Calculated properties

According to transition-state theory on HSE06-D3(BJ)//r²SCAN+rVV10 with a CCSD(T) cluster correction, the reaction O-Ge(OMe)3* + H2O → O-Ge(OH)(OMe)2* + MeOH (co-reactant's ligand exchange; following O-H* + Ge(OMe)4 → O-Ge(OMe)3* + MeOH; the grafted Ge is bonded to one O of the surface) on α-cristobalite SiO2(101) with a single-silanol density of 4.9 nm⁻² (cell area 1.63 nm²) (remark: r2SCAN+rVV10 missed its lab check on barriers; a higher saddle may lie on the way; this method's largest rise lies between other states) has a base-10 logarithm of the forward reaction rate constant (s⁻¹) from the adsorbed complex at 300 °C of 4.7 and a base-10 logarithm of the forward reaction rate constant (s⁻¹) from the adsorbed complex at 400 °C of 5.9.